DFT results

amorphous Al2O3 surface bearing 7.2 OH groups per nm², reaction O-H* + MoO2Cl2 → O-MoO2Cl* + HCl at a full inhibitor layer of pinacolborane (bound by HBpin + H* → BC6H12O2* + H2; 2.7 per nm²), less one molecule per cell,, 1.11 nm² cell, gas at 10 Pa | transition-state theory on optB88-vdW//r2SCAN+rVV10 (remark: not checked against measurements; one patch of a glass that a learned potential made; other bonds change too; the slab has a lower form; with estimated vibrations) | base-10 logarithm of the per-site net rate in s⁻¹ at 250 °C, assuming no competing reactions: 3.9 | base-10 logarithm of the per-site net rate in s⁻¹ at 400 °C, assuming no competing reactions: 3.0 | base-10 logarithm of the per-site net rate in s⁻¹ at 550 °C, assuming no competing reactions: 2.3
wurtzite CoO(0001) with 5.7 bridging OH per nm² (a model of native cobalt oxide), reaction C3H9OSi* + H2O → C3H10OSi + OH* at a full inhibitor layer of (dimethylamino)trimethylsilane (bound by SiMe3(NMe2) + H* → SiC3H9* + C2H7N; 2.8 per nm²), 1.40 nm² cell | rev-vdW-DF2//r2SCAN+rVV10 (remark: r2SCAN+rVV10 missed its lab check on layers' densities and losses; this method nearly closes the oxide's gap) | reaction energy with the products still adsorbed, referenced to the separated reactants: -0.15 eV | E(separated products) − E(separated reactants): 0.68 eV | ΔE, separated reactants → separated products, annealed surface: 0.58 eV | energy of desorption of the volatile product: 0.83 eV
amorphous HfO2 surface bearing 6.7 OH groups per nm², reaction O-H* + CoCp2 → O-Co(C5H5)* + CpH (CoCp2 = bis(cyclopentadienyl)cobalt), 1.19 nm² cell | optB88-vdW//r2SCAN+rVV10 (remark: not checked against measurements; its electronic state is in doubt; one patch of a glass that a learned potential made) | E(separated products) − E(separated reactants): 0.38 eV | energy of desorption of the volatile product: 0.97 eV
bare tungsten(110), ZrCl4 adsorbed on a full inhibitor layer of butanethiol (bound by BuSH → C4H9S* + ½ H2; 6.1 per nm²), less one molecule per cell,, 1.48 nm² cell, gas at 10 Pa | transition-state theory on optB88-vdW//r2SCAN+rVV10 (remark: not checked against measurements; it binds more strongly between the inhibitors; rates may be too high at low temperature; the reference layer relaxed to a lower form; with estimated vibrations) | log10 θeq of the intact molecule at 250 °C, neglecting reactions: -7.2
α-cristobalite SiO2(101) with 4.9 Si-H per nm², Mo(CO)6 adsorbed, 1.63 nm² cell | r2SCAN+rVV10 | change in surface dipole moment per simulation cell upon adsorption (positive when its positive end faces outward): -0.02 e Å | zero-point correction to the adsorption energy, ΔE_ZPE: 0.01 eV | harmonic adsorption entropy at 250 °C and 1 bar: -163 J/(mol K)
bare ruthenium(0001), tetrakis(dimethylamido)hafnium adsorbed on a full inhibitor layer of diethyl disulfide (bound by Et2S2 → 2 C2H5S*; 2.5 per nm²), 1.57 nm² cell, gas at 10 Pa | transition-state theory on r2SCAN+rVV10 (remark: not checked against measurements; with estimated vibrations) | log10 θeq of the intact molecule at 250 °C, neglecting reactions: -9.5
bare Cu(111), HfCl4 adsorbed on a full inhibitor layer of 1-hexene (bound by BuCHCH2 → C6H11* + ½ H2; 2.7 per nm²), less one molecule per cell,, 1.48 nm² cell | rev-vdW-DF2//r2SCAN+rVV10 (remark: not checked against measurements; the inhibitors move aside, over an unknown barrier) | ΔE_ads for the molecularly adsorbed state (negative = stable): -1.17 eV
Mo(110), with half a layer of O in threefold hollows (2×1), bis(ethylcyclopentadienyl)ruthenium adsorbed on a full inhibitor layer of aniline (bound by aniline → C6H6N* + ½ H2; 3.9 per nm²), less one molecule per cell,, 1.82 nm² cell | r2SCAN+rVV10 (remark: not checked against measurements) | ΔE_ads for the molecularly adsorbed state (negative = stable): -0.81 eV
clean (100) surface of TiN, reaction [C4H9S]* + Ru(acac)2(CO)2 → [C4H9S]Ru(acac)2(CO)* + CO (Ru(acac)2(CO)2 = bis(acetylacetonato)dicarbonylruthenium) at a full inhibitor layer of butanethiol (bound by BuSH → C4H9S* + ½ H2; 5.6 per nm²), less one molecule per cell,, 1.78 nm² cell, gas at 10 Pa | transition-state theory on optB88-vdW//r2SCAN+rVV10 (remark: not checked against measurements; a higher saddle may lie on the way; a structure isn't fully relaxed; from a constrained structure, not a true saddle; its electronic state is in doubt; the products lie above the transition state; the reference layer relaxed to a lower form; with estimated vibrations) | Arrhenius activation energy at 250 °C, relative to the adsorbed state: 3.03 eV | log10(k/s⁻¹) from the adsorbed state at 250 °C: -19.5
clean CoSi2(111) terminated by a Si-Co-Si trilayer, MoO2Cl2 adsorbed on a full inhibitor layer of aniline (bound by aniline → C6H6N* + H*; 3.6 per nm²), 1.10 nm² cell | optB88-vdW//r2SCAN+rVV10 (remark: not checked against measurements) | ΔE_ads for the molecularly adsorbed state (negative = stable): -0.73 eV
amorphous WO3 surface bearing 4.1 OH groups per square nanometer, a model of the native oxide on W metal, reaction Mo(MeCp)(CO)2(NO) → Mo(CO)2(NO)* + MeCp* (Mo(MeCp)(CO)2(NO) = dicarbonyl(methylcyclopentadienyl)(nitrosyl)molybdenum), 1.46 nm² cell, gas at 10 Pa | transition-state theory on HSE06-D3(BJ)//r2SCAN+rVV10 (remark: r2SCAN+rVV10 missed its lab check on sticking probabilities; from a constrained structure, not a true saddle; one patch of a glass that a learned potential made; the product can fall back, so it assumes a further step that takes 1 s; with estimated vibrations) | base-10 logarithm of the per-site net rate in s⁻¹ at 150 °C, assuming no competing reactions: -18.7 | base-10 logarithm of the per-site net rate in s⁻¹ at 250 °C, assuming no competing reactions: -17.9 | base-10 logarithm of the per-site net rate in s⁻¹ at 350 °C, assuming no competing reactions: -17.3 | base-10 logarithm of the per-site net rate in s⁻¹ at 450 °C, assuming no competing reactions: -16.9
hydroxylated monoclinic ZrO2(-111) with 4.5 bridging OH nm⁻², reaction [C4H9S]* + MoO2Cl2 → Cl* + [C4H9S]MoO2Cl* at a full inhibitor layer of butanethiol (bound by BuSH + OH* → C4H9S* + H2O; 3.0 per nm²), 1.33 nm² cell | HSE06-D3(BJ)//r2SCAN+rVV10 (remark: not checked against measurements; in the adsorbed product the ligand only bridges to the surface) | reaction energy with the products still adsorbed, referenced to the separated reactants: -2.52 eV
a-MoO3 with 4.1 OH/nm² (Mo native oxide model), reaction MoCl5 → MoCl4* + Cl* at a full inhibitor layer of butylphosphonic acid (bound by BuPO3H2 + OH* → PC4H10O3* + H2O; 3.4 per nm²), 1.46 nm² cell, gas at 10 Pa | transition-state theory on HSE06-D3(BJ)//r2SCAN+rVV10 (remark: not checked against measurements; a lower path may exist; a structure isn't fully relaxed; from a constrained structure, not a true saddle; its electronic state is in doubt; may be too low, as electrons probably enter the slab's coarsely sampled conduction band; one patch of a glass that a learned potential made; with estimated vibrations) | log10(k/s⁻¹) from the adsorbed state at 400 °C: 9.0
disordered RuO2 layer on Ru(0001), with 3.8 OH per nm² (a model of ruthenium's native oxide), carrying the product of O-H* + Ru(tmm)(CO)3 → O-Ru(CO)3(tmm·H)*, reaction Ru(CO)3(tmm·H)* + H2 → RuH(CO)3(tmm·H)* + H* (with that H on an atom that held the fragment), 1.57 nm² cell | rev-vdW-DF2//r2SCAN+rVV10 (remark: not checked against measurements; its electronic state is in doubt; one patch of a glass that a learned potential made; the reference surface relaxed to a lower form) | activation barrier relative to the adsorbed state: 1.47 eV | ETS − E(separated reactants): 1.38 eV | reaction energy with the products still adsorbed, referenced to the separated reactants: 0.54 eV
clean (100) surface of TiC, reaction Ru(dmbd)(CO)3 → Ru(dmbd)(CO)2* + CO* (Ru(dmbd)(CO)3 = tricarbonyl(2,3-dimethylbutadiene)ruthenium), 1.21 nm² cell, gas at 10 Pa | transition-state theory on rev-vdW-DF2//r2SCAN+rVV10 (remark: this method missed its lab check on sticking probabilities) | Arrhenius activation energy at 250 °C, relative to the adsorbed state: 0.99 eV | log10(k/s⁻¹) from the adsorbed state at 250 °C: 4.7 | log10(k_−1/s⁻¹) for the reverse step at 250 °C: 1.8 | log10(r_fwd / s⁻¹) per site at 250 °C, reverse reaction neglected: 3.7